First-principles data

1. CaRu2BGe2 (P4/mmm), neutral calcium on the ruthenium site (Ca_{Ru}), 24-atom simulation cell: DFT-r2SCAN DOS near EF (about ±0.4 eV) 0.294 states/eV per atom
2. (010) TiCu2 surface (Cmcm), slab thickness = 11.3 Å: DFT-PBEsol E_surf 1.88 J/m²
3. VSn3SSe7 (Cm), atomically thin sheet, 2L: DFT (LDA) (remark: doubtful) electron work function 5.77 eV
4. Sb2AsSe2 (C2/m), Sn substituting for Sb (3-fold site), 1 in 12: rVV10 substitutional energy 0.17 eV
5. (100) KInTe2 surface (I4/mcm), slab thickness = 4.3 Å: HISS+SOC VBM depth below vacuum 6.06 eV
6. SnGeTe3 (Ima2): DFT-PBEsol unit-cell edge length a 4.143 Å, cell parameter along the b axis 12.58 Å, lattice parameter c 11.90 Å
7. Ca2SnS4 (Ama2), neutral tin on the calcium site (Sn_{Ca}) (8-fold site), 28-atom simulation cell: DSH computed maximum gap around the Fermi energy 3.551 eV, computed gap between the highest occupied and lowest unoccupied levels 3.551 eV; vs experiment: undoped Ca2SnS4 (orthorhombic): band gap = 2.32 eV
8. Nb4O5 (P42/nmc), nitrogen incorporated on the oxygen sublattice (N_{O}) (site 1 of 2), 1-in-20 replacement: DFT-PBEsol DOS near EF (about ±0.4 eV) 0.341 states/eV per atom
9. Nb2Cr (I4/mmm), neutral H interstitial, 27-atom cell, Cr-rich: DFT-PBEsol formation energy E_f -0.36 eV
10. Mg3Ga2SnO8 (Cm), neutral tin self-interstitial (Sn_{i}), 28-atom supercell, referenced to the pure elements: MACE-MPA-0 (machine-learned potential) formation energy E_f 6.21 eV
11. Mo3ReS6Se2 (Imm2): HISS DOS near EF (about ±0.4 eV) 0.174 states/eV per atom
12. ordered CuCNSe0.5S0.5 (Pm): DFT-PBEsol volume 17.8 Å³ per atom
13. (010) Fe4Ni5 surface (Immm), slab thickness = 4.4 Å: DFT-r2SCAN (remark: doubtful: a label or description may not fit the structure that was computed) E_surf 2.60 J/m²
14. NaLa2FeO6 (R-3), manganese incorporated on the iron sublattice (Mn_{Fe}), 1-in-4 replacement: DFT-PBEsol substitutional energy -0.74 eV
15. MnCuZn2 (Pmmm): DFT-PBEsol (remark: doubtful: the cells may differ in a second way, such as a distortion that only some of them made, so their differences needn't come from the stated change) magnetic moment 0.65 μB/atom
16. H2MnPCO6 (C2/m), Pt substituting for Mn, 1 in 4: PBEsol+U net spin magnetisation per cell 17 Bohr magnetons, maximum spin magnetic moment on a single atom 4.706 Bohr magnetons